First-principles data

P substituting for Si near the interface of nitrided SiO$_{2}$ with 4H-SiC(11$\bar{2}$0), site 2.2 Å into 4H-SiC from slab interface 1 / TASK (remark: one site in one model; one charge is only metastable; the same calculation in HSE06 missed its lab check) / Fermi level above the 4H-SiC VBM at which charge states +1 and -1 have equal formation energy 3.10 eV